Calculations on a C atom (bonded to 3 H and C; C-C 1.53 Å) of intact adsorbed Ru(EtCp)2 on amorphous HfO2 with 6.7 F per nm² (coverage 0.84 per nm²) with HSE06 ΔSCF on r²SCAN+rVV10 geometries (remark: not checked against measurements; one small patch, and a learned potential made the glass; the surface is metastable, as it has a lower form) yield a core-level C 1s binding-energy shift (relative to C bonded to 3 H and C in gaseous Ru(EtCp)2) of 0.04 eV.